Calculated properties

Crystal; Symmetry; Theory; Softest optical mode frequency at q = 0 (negative if unstable) [cm⁻¹]
monoclinic Ca2Cu3Ge2P2Pd; C2; PET-OMat-S (machine-learned potential); 64.08